Computed values

| Crystal | Symmetry | Functional | PBEsol-calculated K$_{Reuss}$ at 300 K [GPa] |
|---|---|---|---|
| half-Heusler ZrIrAs | F-43m | PBEsol, Reuss's bound at 300 K | 167 |